## Ti2RhPdGa2 (space group P-6m2), neutral Rh-on-Ga antisite (next to 3 Pd, 2 Rh and 6 Ti), 36-atom cell, from the pure elements
BEEF-vdW results
remark: doubtful: it includes the strain energy of another functional's geometry
defect formation energy: 0.26 eV

## tetragonal Ga1 Ru3 Ti2 (space group P4/mmm, No. 123), neutral vacant gallium site (VGa), 24-atom cell, from the pure elements
r2SCAN meta-GGA results
defect formation energy: 3.66 eV

## triclinic Al1 Ga1 S3 (space group P1, No. 1), neutral interstitial aluminum (Al_i), 30-atom cell, from the pure elements
GGA-PBEsol results
defect formation energy: 0.73 eV

## ZnTe (space group R-3m), neutral Te vacancy, 28-atom cell, Te-rich
DFT-LDA results
remark: doubtful: it includes the strain energy of another functional's geometry
defect formation energy: 2.25 eV

## orthorhombic Ag1 Br3 Cl1 Rb2 (space group Amm2, No. 38), neutral vacant silver site (VAg), 28-atom cell, from the pure elements
r2SCAN meta-GGA results
defect formation energy: 2.04 eV

## triclinic Bi2 Pd2 Sr1 (space group P-1, No. 2), neutral vacant palladium site (VPd) (9-fold site), 30-atom cell, from the pure elements
r2SCAN meta-GGA results
defect formation energy: 0.82 eV

## CaCo2SiP (space group I4mm), neutral Co-on-Si antisite, 25-atom cell, from the pure elements
TM results
remark: doubtful: it includes the strain energy of another functional's geometry
defect formation energy: 2.56 eV

## tetragonal Ge7 Ir5 (space group I4mm, No. 107), neutral vacant germanium site (VGe) (site 1 of 3), 36-atom cell, Ge-rich
r2SCAN meta-GGA results
defect formation energy: 2.27 eV

## triclinic Al1 Ga2 In1 P4 (space group P1, No. 1), neutral vacant gallium site (VGa) (site 2 of 2), 48-atom cell, from the pure elements
r2SCAN meta-GGA results
remark: doubtful
defect formation energy: 4.95 eV

## orthorhombic Mo2 Ru5 W1 (space group Fmm2, No. 42), neutral vacant tungsten site (VW), 32-atom cell, from the pure elements
r2SCAN+SOC results
remark: doubtful: it includes the strain energy of another functional's geometry
defect formation energy: 3.07 eV

## monoclinic Al1 Ga2 N1 P2 (space group Cm, No. 8), neutral vacant gallium site (VGa) (site 1 of 4), 36-atom cell, from the pure elements
PET-OMAD-S (machine-learned potential) results
defect formation energy: 1.01 eV

## Zn8SeTe7 (space group Cm), neutral Zn vacancy (site 4 of 6), 32-atom cell, from the pure elements
r2SCAN+SOC results
remark: doubtful: it includes the strain energy of another functional's geometry
defect formation energy: 2.29 eV

## orthorhombic Cl2 N2 O4 Pd1 Rb2 (space group Cmce, No. 64), neutral interstitial copper (Cu_i), 44-atom cell, from the pure elements
r2SCAN meta-GGA results
defect formation energy: 1.76 eV

## cubic V4 W1 Zr1 (space group F-43m, No. 216), neutral vacant vanadium site (Va_V), 24-atom cell, from the pure elements
optB86b-vdW results
remark: doubtful: it includes the strain energy of another functional's geometry
defect formation energy: 2.57 eV

## tetragonal Au2 Ba1 Ca1 Mg1 (space group I-4m2, No. 119), neutral vacant gold site (VAu), 25-atom cell, from the pure elements
r2SCAN+SOC results
remark: doubtful: it includes the strain energy of another functional's geometry
defect formation energy: 1.80 eV

## rhombohedral Mg1 Se7 Zn6 (space group R3m, No. 160), neutral vacant selenium site (VSe) (site 2 of 7), 42-atom cell, from the pure elements
TM results
remark: doubtful: it includes the strain energy of another functional's geometry
defect formation energy: 3.57 eV

## monoclinic Al6 As5 P1 (space group Cm, No. 8), neutral vacant aluminum site (VAl) (site 3 of 4), 36-atom cell, from the pure elements
PET-OMat-S+D3(BJ) (machine-learned potential) results
defect formation energy: 4.40 eV

## trigonal Ba3 Fe2 O9 Sc1 (space group P-3m1, No. 164), neutral vacant oxygen site (VO) (next to 1 Fe), 30-atom cell, from the pure elements
r2SCAN meta-GGA results
defect formation energy: 1.08 eV

## monoclinic Br2 O5 Sb4 (space group P21/c, No. 14), neutral interstitial hydrogen (H_i), 44-atom cell, from the pure elements
PET-OMat-S (machine-learned potential) results
defect formation energy: 0.17 eV

## trigonal As3 B6 P1 Sb2 (space group P3m1, No. 156), neutral interstitial oxygen (O_i), 48-atom cell, from the pure elements
GGA-PBEsol results
defect formation energy: -1.98 eV

## trigonal Hg1 Ir2 O6 (space group P-31m, No. 162), neutral vacant iridium site (VIr), 27-atom cell, from the pure elements
r2SCAN meta-GGA results
defect formation energy: 4.53 eV

## orthorhombic Au1 Ba2 Zn3 (space group Fmmm, No. 69), neutral vacant barium site (VBa) (next to 4 Au and 8 Zn), 36-atom cell, from the pure elements
r2SCAN meta-GGA results
defect formation energy: 2.81 eV

## rhombohedral I6 K2 La1 Rb1 (space group R3, No. 146), neutral lanthanum-on-potassium antisite defect (LaK) (site 1 of 2), 30-atom cell, from the pure elements
r2SCAN meta-GGA results
defect formation energy: 1.89 eV

## TiNbWN3 (space group P-6), neutral W vacancy, 36-atom cell, from the pure elements
r2SCAN meta-GGA results
defect formation energy: 2.38 eV